We ran r²SCAN+rVV10 with HSE06 band edges on cubic SrZrO₃(100) with a FeAs₂(101) overlayer and found that its valence band discontinuity ΔE_v (positive if higher in FeAs₂) is 2.38 eV and its conduction band discontinuity ΔE_c (positive if higher in FeAs₂) is -1.14 eV. We ran DFT-HSE06 on AlInP₂(112) [zincblende (110)] with a CuInSe₂(110) overlayer, coincidence cell 2 (remark: not checked against measurements) and found that its valence band discontinuity ΔE_v (positive if higher in CuInSe₂) is 0.37 eV and its conduction band discontinuity ΔE_c (positive if higher in CuInSe₂) is -1.08 eV. We ran r²SCAN+rVV10 with HSE06 band edges on Pm-3m CsBr(110) on F-43m InP(110) and found that its valence band discontinuity ΔE_v (positive if higher in CsBr) is -2.15 eV and its conduction band discontinuity ΔE_c (positive if higher in CsBr) is 2.03 eV. We ran r²SCAN+rVV10 with HSE06 band edges on AlGaAs₂(112) [zincblende (110)] with a BeTe(110) overlayer, coincidence cell 4 (remark: this method missed its lab check) and found that its valence band discontinuity ΔE_v (positive if higher in BeTe) is -0.12 eV and its conduction band discontinuity ΔE_c (positive if higher in BeTe) is 0.52 eV. When Cu₂ZnSiS₄(010) with a Sr₂NBr(101̄4) overlayer is calculated with r²SCAN+rVV10 with HSE06 band edges, the valence band discontinuity ΔE_v (positive if higher in Sr₂NBr) is 0.68 eV and the conduction band discontinuity ΔE_c (positive if higher in Sr₂NBr) is 0.86 eV. We ran r²SCAN+rVV10 with HSE06 band edges on Sr₂Ta₂O₇(010) with an Al₂TiO₅(010) overlayer and found that its valence band discontinuity ΔE_v (positive if higher in Al₂TiO₅) is -2.38 eV and its conduction band discontinuity ΔE_c (positive if higher in Al₂TiO₅) is -2.02 eV. When cubic GeTe(110) with a SrIn₂P₂(101̄0) overlayer is calculated with r²SCAN+rVV10 with HSE06 band edges, the valence band discontinuity ΔE_v (positive if higher in SrIn₂P₂) is 0.66 eV and the conduction band discontinuity ΔE_c (positive if higher in SrIn₂P₂) is 1.38 eV. We ran r²SCAN+rVV10 with HSE06 band edges on ScPdSb(110) with a B₄C(010) overlayer and found that its valence band discontinuity ΔE_v (positive if higher in B₄C) is -1.67 eV and its conduction band discontinuity ΔE_c (positive if higher in B₄C) is 1.71 eV. When AlSb(110) with an InAs(110) overlayer is calculated with r²SCAN+rVV10 with dielectric-dependent hybrid r²SCAN band edges, the valence band discontinuity ΔE_v (positive if higher in InAs) is -0.14 eV. In the lab, the interface of InAs with AlSb shows a valence band offset of 0.11 eV (AlSb's edge is the higher, 300 K). We ran r²SCAN+rVV10 with HSE06 band edges on R-3c Al6Ge5(10-11) on R-3 CaPtF6(01-12) and found that its valence band discontinuity ΔE_v (positive if higher in Al₆Ge₅) is 3.63 eV and its conduction band discontinuity ΔE_c (positive if higher in Al₆Ge₅) is -0.21 eV. We ran r²SCAN+rVV10 with HSE06 band edges on AlInP₂(100) [zincblende (110)] with a Si(110) overlayer, coincidence cell 3 (remark: not checked against measurements) and found that its valence band discontinuity ΔE_v (positive if higher in Si) is 0.47 eV and its conduction band discontinuity ΔE_c (positive if higher in Si) is -0.60 eV. We ran r²SCAN+rVV10 with HSE06 band edges on BaS(100) with a SiC₂N₄(100) overlayer and found that its valence band discontinuity ΔE_v (positive if higher in SiC₂N₄) is -0.83 eV and its conduction band discontinuity ΔE_c (positive if higher in SiC₂N₄) is 1.67 eV. When tetragonal ZrO₂(001) with a RuAl₂(101) overlayer is calculated with r²SCAN+rVV10 with HSE06 band edges, the valence band discontinuity ΔE_v (positive if higher in RuAl₂) is 4.70 eV and the conduction band discontinuity ΔE_c (positive if higher in RuAl₂) is -0.40 eV. When Ge(111) with a CaAl₄O₇(110) overlayer is calculated with r²SCAN+rVV10 with HSE06 band edges, the valence band discontinuity ΔE_v (positive if higher in CaAl₄O₇) is -4.27 eV and the conduction band discontinuity ΔE_c (positive if higher in CaAl₄O₇) is 0.93 eV. We ran r²SCAN+rVV10 with HSE06 band edges on CuAlSe₂(110) with a Ga₂AsP(100) [zincblende (110)] overlayer (remark: not checked against measurements) and found that its valence band discontinuity ΔE_v (positive if higher in Ga₂AsP) is 0.50 eV and its conduction band discontinuity ΔE_c (positive if higher in Ga₂AsP) is -0.05 eV. When CsF(100) with a tetragonal PbTiO₃(210) overlayer is calculated with r²SCAN+rVV10 with HSE06 band edges, the valence band discontinuity ΔE_v (positive if higher in PbTiO₃) is 2.19 eV and the conduction band discontinuity ΔE_c (positive if higher in PbTiO₃) is -2.30 eV. We ran r²SCAN+rVV10 with HSE06 band edges on YF₃(101) with a RbTmS₂(0001) overlayer (remark: 4f levels left out) and found that its valence band discontinuity ΔE_v (positive if higher in RbTmS₂) is 8.40 eV and its conduction band discontinuity ΔE_c (positive if higher in RbTmS₂) is 1.27 eV. When Si(110) with an AlAs(110) overlayer is calculated with r²SCAN+rVV10, the valence band discontinuity ΔE_v (positive if higher in AlAs) is -0.58 eV. We ran r²SCAN+rVV10 with HSE06 band edges on TlF(100) with an AlPO₄(101̄0) overlayer and found that its valence band discontinuity ΔE_v (positive if higher in AlPO₄) is -6.60 eV and its conduction band discontinuity ΔE_c (positive if higher in AlPO₄) is -2.25 eV. When tetragonal GeO₂(110) with a Sr₄P₂O(110) overlayer is calculated with r²SCAN+rVV10 with HSE06 band edges, the valence band discontinuity ΔE_v (positive if higher in Sr₄P₂O) is 3.81 eV and the conduction band discontinuity ΔE_c (positive if higher in Sr₄P₂O) is 1.96 eV. We ran r²SCAN+rVV10 with HSE06 band edges on CuGaSe₂(110) with an AlP(110) overlayer and found that its valence band discontinuity ΔE_v (positive if higher in AlP) is -0.74 eV and its conduction band discontinuity ΔE_c (positive if higher in AlP) is 0.16 eV. We ran r²SCAN+rVV10 with HSE06 band edges on P-4m2 InGaP2(100) [zincblende (110)] on Fd-3m Si(110), fit 3 (remark: not checked against measurements) and found that its valence band discontinuity ΔE_v (positive if higher in InGaP₂) is -0.17 eV and its conduction band discontinuity ΔE_c (positive if higher in InGaP₂) is 0.50 eV. When SiS₂(110) with a hexagonal CdSe(101̄0) overlayer is calculated with r²SCAN+rVV10 with HSE06 band edges, the valence band discontinuity ΔE_v (positive if higher in CdSe) is 0.87 eV and the conduction band discontinuity ΔE_c (positive if higher in CdSe) is -1.55 eV. We ran r²SCAN+rVV10 with dielectric-dependent hybrid r²SCAN band edges on I-42d CuInTe2(110) on F-43m GaSb(110) and found that its valence band discontinuity ΔE_v (positive if higher in CuInTe₂) is -0.28 eV. We ran r²SCAN+rVV10 with HSE06 band edges on Pnnm Bi2O2S(110) on P-3m1 Ge2Sb2Te5(0001) and found that its valence band discontinuity ΔE_v (positive if higher in Bi₂O₂S) is -0.48 eV. When I-42d CdSnAs2(101) on I-42d AgGaTe2(101), fit 2 is calculated with DFT-HSE06 (remark: this method missed its lab check), the valence band discontinuity ΔE_v (positive if higher in CdSnAs₂) is 0.29 eV and the conduction band discontinuity ΔE_c (positive if higher in CdSnAs₂) is -0.59 eV. We ran r²SCAN+rVV10 with HSE06 band edges on MgGeAs₂(110) with a KPrTe₂(101̄4) overlayer (remark: 4f levels left out) and found that its valence band discontinuity ΔE_v (positive if higher in KPrTe₂) is -0.02 eV and its conduction band discontinuity ΔE_c (positive if higher in KPrTe₂) is 0.07 eV. We ran r²SCAN+rVV10 with HSE06 band edges on HgCdTe₂(100) [zincblende (110)] with an InGaP₂(112) [zincblende (110)] overlayer and found that its valence band discontinuity ΔE_v (positive if higher in InGaP₂) is -0.11 eV and its conduction band discontinuity ΔE_c (positive if higher in InGaP₂) is 1.24 eV. We ran r²SCAN+rVV10 with HSE06 band edges on SnO₂(100) with a BaMgF₄(010) overlayer and found that its valence band discontinuity ΔE_v (positive if higher in BaMgF₄) is -1.78 eV and its conduction band discontinuity ΔE_c (positive if higher in BaMgF₄) is 4.84 eV. We ran r²SCAN+rVV10 with HSE06 band edges on NaBiO₃(0001) with a SnSe(100) (Pnma) overlayer and found that its valence band discontinuity ΔE_v (positive if higher in SnSe) is 2.76 eV and its conduction band discontinuity ΔE_c (positive if higher in SnSe) is 1.11 eV. When ZnTe(110) with a Si₂N₂O(100) overlayer is calculated with r²SCAN+rVV10 with HSE06 band edges, the valence band discontinuity ΔE_v (positive if higher in Si₂N₂O) is -1.89 eV and the conduction band discontinuity ΔE_c (positive if higher in Si₂N₂O) is 2.73 eV. We ran r²SCAN+rVV10 with HSE06 band edges on Ca₂Ge(001) with a Rb₂PtS₂(001) overlayer and found that its valence band discontinuity ΔE_v (positive if higher in Rb₂PtS₂) is -1.86 eV and its conduction band discontinuity ΔE_c (positive if higher in Rb₂PtS₂) is -0.15 eV.